Computed values

Compound, System, Theory, Remark, Result
Mg-doped polar orthorhombic HfO2 (Pca2₁) with Mg on 6.25% of cation sites and charge-compensating vacancies on 3.12% of O sites, "stress-free, one quasi-random Hf30Mg2O62 cell, uniform polarization reversal with oxygen crossing the cation planes, through Pbcm", PBEsol, the same calculation in r2SCAN+rVV10 missed its lab check; real films switch at far lower fields, "intrinsic coercive field from the maximum slope of the switching path, forward 22.6 MV/cm; intrinsic coercive field from the maximum slope of the switching path, backward 17.3 MV/cm"
amorphous SiO2 surface with an OH density of 4.1 nm⁻², "reaction [C5H9O2]* + Ru(tmm)(CO)3 → [C5H9O2]Ru(tmm)(CO)2* + CO (Ru(tmm)(CO)3 = tricarbonyl(trimethylenemethane)ruthenium) at a full inhibitor layer of pivalic acid (bound by tBuCOOH + OH* → C5H9O2* + H2O; 2.8 per nm²), less one molecule per cell,, 1.45 nm² cell", r2SCAN+rVV10, not checked against measurements; one patch of a glass that a learned potential made; the slab has a lower form, reaction energy from the separated reactants to the adsorbed products 0.83 eV; net reaction energy with reactants and products at infinite separation 1.05 eV
decomposition of surface-bound CH3CHO to surface-bound CH2CHO and hydrogen adatom on Mo(110), -, harmonic transition-state theory on r2SCAN+rVV10//rev-vdW-DF2, the same calculation in rev-vdW-DF2 missed its lab check on barriers, lg(k_fwd/s⁻¹) at 200 °C 10.2; lg(k_fwd/s⁻¹) at 300 °C 10.6; lg(k_fwd/s⁻¹) at 400 °C 10.9; log10 of the backward rate constant in site⁻¹ s⁻¹ at 300 °C and unit coverages 5.3; log10 of the reactive uptake coefficient per gas-surface collision at T = 300 °C 0.0
an O vacancy near the interface of HfO2/SiO2 on Si(001), "1.1 Å into the amorphous SiO2 from interface 1, the upper (001) face of Si against SiO2, total charge 0, reaction: Si-Si + HF → Si-F + H-Si", RPBE, one path at one site in one model; may include a change elsewhere in the stack; not checked against measurements, "IS energy referenced to the separated reactants, neutral site and gas-phase HF 0.07 eV; apparent reaction barrier measured from the isolated neutral site and gaseous HF 1.18 eV; energy of the final state with respect to the neutral site plus free HF -1.51 eV"
reaction Rh(CH2CHCHCH2)Cp(g) + 1/2 CH3CH(CH3)OH(g) → Rh(s) + CpH(g) + 1/2 CH3C(CH2)OH(g) + CH2CHCHCH2(g), -, ωB97M(2) with measured sublimation enthalpies, the same calculation in ωB97M-V missed its lab check, enthalpy of reaction at 298 K 0.82 eV
the aqueous cleavage of the Si-O bond of Si(OH)3-OSn(OH)3 (a cluster model of a silicate of Sn) by HF2⁻, "3 further explicit waters, etchant at 1 mol/L, associative path", ωB97M-V/C-PCM//B3LYP-D4, "this method missed its lab check; the change with temperature is unreliable; the metal has fewer neighbors than in many solids, so may react far more easily than its film; the metal may hold too few waters; forms with a further bridge, which can be much lower, were left out", base-10 logarithm of the per-bond Eyring rate in s⁻¹ at 80 °C and an etchant concentration of 1 mol L⁻¹ 5.8
gas-phase reaction HfCpCl3 + Si(OCH3)(OSiH3)3 → Hf(OSi(OSiH3)3)CpCl2 + CH3Cl, second reactant: a molecular model of a methoxy group; surface modeled: silica, ωB97X-D3(BJ), -, molar activation entropy from infinitely separated reactants along the singlet reaction path at 1 bar and 298 K -247.0 J/(mol K); ΔZPVE from the separated reactants to the singlet TS -0.5 kJ mol⁻¹
reaction Ru(CH2CHCHCH2)(PhEt)* → Ru(CH2CHCHCH2)* + PhEt* on Ru(10-11), PhEt: ethylbenzene, optB88-vdW//rev-vdW-DF2, "the same calculation in rev-vdW-DF2 missed its lab check; the barrier may be too low, as DFT didn't follow the whole path; the barrier may be far too high, as the path may not begin at the reactant's lowest pose", "E_TS − E_IS, with the adsorbed reactant as initial state 0.46 eV; E_a,app (from the gas-phase reactant) -4.39 eV"
gas-phase reaction Hf(MeCp)2(CH3)2 + B(OH)(OSiH3)2 → Hf(OB(OSiH3)2)(MeCp)(CH3)2 + MeCpH, second reactant: a molecular model of boron's hydroxyl; surface modeled: silica; MeCpH: 1-methylcyclopentadiene, transition-state theory with Eckart tunneling on PW6B95-D3(BJ)//ωB97X-D3(BJ), "not checked against measurements; part of the path wasn't followed, so the barrier may be higher", "log10 rate constant (cm3 molecule-1 s-1, 100 °C, high-P limit) -27.9; log10 rate constant (cm3 molecule-1 s-1, 200 °C, high-P limit) -25.5; log10 rate constant (cm3 molecule-1 s-1, 300 °C, high-P limit) -23.9; log10 rate constant (cm3 molecule-1 s-1, 400 °C, high-P limit) -22.8"
an extra La atom in amorphous Ga2O3, "charge +3, mean over cells", r2SCAN, not checked against measurements; a learned potential made the glass, "effective migration barrier over 10 Å, measured from the lowest site 4.56 eV"
the gas-phase dissociative ionization e⁻ + Nb(NH2) → Nb + NH2⁺ + 2 e⁻, -, r2SCAN-D4//ωB97X-D3(BJ), not checked against measurements, thermodynamic threshold (T = 0 K) 14.84 eV
bare m-HfO2(-111) surface, "ordered monolayer of the thiol C12H23F3S (R-SH → RS* + H*, R = 12,12,12-trifluorododecyl, H* on a surface anion), 4.58 molecules per nm², 2 per cell", rev-vdW-DF2, "protons moved, so the layer isn't quite the equation's product", gauche defect count of the molecular tails 0 per cell; average number of molecule–surface bonds 1 per molecule; average S(molecule)–Hf(surface) bond distance 2.76 Å
cubic Sc2O3, P_i center, G₀W₀@r2SCAN + r2SCAN relaxation energies, a lower state may be missing; the guest may have taken a host atom's site; the host's gap may be too narrow; not converged with the cell's size; not checked against measurements, transition level ε(-/3-) measured from the VBM 4.99 eV
Cl-terminated Si(110), "reaction SiH4(g) + Cl* → SiH3* + HCl(g) (exchange with a surface group; the two bonds swap partners) at a surface Si atom, 1.25 nm² cell", ωB97M-V//r2SCAN+rVV10, not checked against measurements; includes the strain of a crowded layer, "energy of adsorption before reaction, with negative values for bound states -0.19 eV; net reaction energy including product desorption, from separated reactants to separated products 0.61 eV; pre-desorption reaction energy, from separated reactants to adsorbed products 0.42 eV; energy cost of desorbing the gaseous product from the surface 0.19 eV"
*AlHI → *AlH + *I on the Al/Co-terminated CoAl(110) facet, -, rev-vdW-DF2, this method missed its lab check, "E_TS − E_IS, with the adsorbed reactant as initial state 0.55 eV"
a free-standing (11-20) film of 3 cation layers cut from wurtzite (P63mc) ZnO, bare, r2SCAN+rVV10, not checked against measurements, polar displacement at the film center normalized to the bulk value (along the bulk polar direction) 112 %; in-plane cation–anion polar displacement magnitude δ_∥ at the film center 0.699 Å; out-of-plane cation–anion polar displacement magnitude δ_⊥ at the film center 0.000 Å